Calculated properties

Experiment gives Bi2O3 (P-421c) a band gap of 2.58 eV (β, tetragonal). Calculations on β-bismuth trioxide with G0W0 with spin-orbit coupling yield a theoretical band gap of 2.8 eV.